Calculated properties

Task: estimate the PET-OMAD-S (machine-learned potential) result for Be3CdMg3S7 (R3m).
Answer: lowest optical phonon at the zone centre (negative if imaginary) 31.37 cm⁻¹

Task: estimate the PBEsol result for FeRh2Ag (P4/mmm) (remark: not the ground state).
Answer: lowest optical phonon at the zone centre (negative if imaginary) 104.7 cm⁻¹

Task: estimate the EAM (force field) result for L12-ordered AgCu3.
Answer: lowest optical phonon at the zone centre (negative if imaginary) 118.2 cm⁻¹

Task: estimate the PET-MAD-S 1.6 (machine-learned potential) result for RhPS (Pmn2_1).
Answer: lowest optical phonon at the zone centre (negative if imaginary) 152.6 cm⁻¹